Calculations on Cs3MnBr5 (space group Cmcm) with DFT (r2SCAN) yield a calculated density of 4.21 g cm⁻³, an E_compound − E_competing phases of 57 meV atom⁻¹ and an atomisation energy per atom of 3.08 eV/atom. In the lab, Cs3MnBr5 (Cs3CoCl5 type, I4/mcm) shows a density of 3.95 g/cm³ (X-ray density, X-ray powder diffraction).
Calculations on Cu2Mn4Se5 (space group Cm) with DFT (r2SCAN) yield a calculated density of 4.90 g cm⁻³, an E_compound − E_competing phases of 36 meV atom⁻¹ and an atomisation energy per atom of 3.72 eV/atom.
With DFT (r2SCAN), we obtain for MnFeNiAs (space group Cmcm) a calculated density of 7.54 g cm⁻³, an atomisation energy per atom of 4.09 eV/atom and a D(E_F) of 0.428 per eV per atom.
With r²SCAN+U+rVV10, we obtain for FeWCl5 (space group C2/m) a calculated density of 4.25 g cm⁻³ and an E_compound − E_competing phases of 14 meV atom⁻¹.
With DFT (PBE), we obtain for K2TiSe3 (space group Cmc21) a calculated density of 3.22 g cm⁻³ and an atomisation energy per atom of 3.73 eV/atom.
With DFT (r2SCAN), we obtain for Nb3V3O13 (space group Cm) a calculated density of 4.39 g cm⁻³, an atomisation energy per atom of 6.41 eV/atom and a D(E_F) of 0.17 per eV per atom.
With DFT (r2SCAN), we obtain for Na3NiO4 (space group Pmn21) a calculated density of 3.21 g cm⁻³, an E_compound − E_competing phases of 150 meV atom⁻¹ and an atomisation energy per atom of 3.59 eV/atom.
With DFT (r2SCAN), we obtain for KAuTe (space group Pmma) a calculated density of 5.52 g cm⁻³, an E_compound − E_competing phases of 11 meV atom⁻¹ and an atomisation energy per atom of 2.94 eV/atom.